Formula	Space group	Method	vL (polycrystal) [km/s]	Transverse elastic wave velocity in the polycrystal [km/s]	Debye temperature ΘD from the average sound velocity [K]	expt.
zinc-blende AlP	F-43m	PET-MAD-S 1.6 (machine-learned potential)	7.811	4.504	543.8	Debye temperature 687 K (300 K)
HfTe₃Se	Ama2, No. 40	PBEsol	2.920	1.847	198.0	-
cobalt manganese sulfide CoMnS₃	P2₁/m, No. 11	PBEsol	5.709	3.336	453.0	-
Sr₂MgSn intermetallic	Fm-3m, No. 225	PET-MAD-S 1.6 (machine-learned potential)	3.448	2.037	208.1	-
Nb6Ag3Hg	Amm2	PBEsol	4.848	2.434	313.1	-
Sc₆GeTe₄S	C2/m, No. 12	PBEsol	4.874	2.776	325.2	-
Ru₃Co₃Ni₂Al₄ intermetallic	P2/m, No. 10	PBEsol	6.657	3.656	531.4	-
Hf₄PdPtNi₂Si₄	Pm, No. 6	HISS	5.342	2.943	379.3	-